First-principles data

- FeCo5Ga2 (I4/mmm): DFT-r2SCAN magnetization μ_0M (r2SCAN) 1.37 T
- Mg2VO3 (C2/m), start: HSE06: DFT (HSE06) HSE06 generalized Kohn–Sham gap underlying the G₀W₀ calculation 3.37 eV
- CoRh2Se4 (C2/m): DFT-r2SCAN G 42 GPa, modulus of elasticity 108 GPa
- HfWN2 (P4/mmm), spin-unpolarized: DFT-r2SCAN ΔE_f -0.83 eV atom⁻¹
- AgPS3 (C2/m): DFT-HSE06 calculated energy band gap 2.34 eV
- Si3Te2Se (P-3m1): r2SCAN+rVV10 net spin moment 0.00 μ_B/atom
- Cu2CoGeSe4 (I-4): DFT-r2SCAN largest local moment 2.25 Bohr magnetons, μ_0M 0.00 T, energy gain of the FM state over the most stable alternative spin configuration -34 meV per magnetic atom
- Y2MnIr3 (P63/mmc): DFT-r2SCAN net spin moment 0.00 μ_B/atom
- Ruddlesden-Popper Sr2TiO4 (I4/mmm), (110) face: DFT-r2SCAN surface energy per unit area 1.00 J m⁻²
- In2AsP (P-4m2): DFT-r2SCAN calculated energy band gap 0.52 eV
- Th2Cu2Sn (Cmmm), (010) surface: r2SCAN+rVV10 surface energy per unit area 1.44 J m⁻²
- CaSb2Te4 (R-3m): AMSET (on r2SCAN's bands) μ_e in the photovoltaic cell 259.3 cm²/(V s), hole mobility in the cell 116.3 cm²/(V s)